DFT results

With rev-vdW-DF2, we obtain for SiF$_{3}$N(CH$_{3}$)$_{2}$(ads) on IrSi(011) (b < a < c setting) with outermost Si layer (remark: this method missed its lab check on binding energies) a harmonic Gibbs free energy of adsorption at 10 Pa and 200 °C of 0.45 eV, a harmonic Gibbs free energy of adsorption at 10 Pa and 300 °C of 0.74 eV and a harmonic Gibbs free energy of adsorption at 10 Pa and 400 °C of 1.02 eV.

Calculations on a Zn atom (with a share of the trapped electrons; neighbours O at 2.02, 2.05 and 2.12 Å; nearest metal Ga at 2.34 Å; 1.62 Å from the defect) at an O vacancy (charge 0; the missing O was bonded to 1 Ga and 2 Zn; nearest metals Ga at 1.5 Å, Zn at 1.6 Å, Zn at 2.6 Å, Ga at 2.9 Å and Zn at 3.7 Å) in amorphous oxide with a metal composition of In:Ga:Zn = 1:3:6 with HSE06 on r2SCAN geometries (remark: such values missed their lab check; a learned potential made the glass; includes a lasting rearrangement of the glass) yield a zinc-67 quadrupolar coupling C_Q of -24.7 MHz and an asymmetry parameter η of the electric field gradient tensor of 0.59.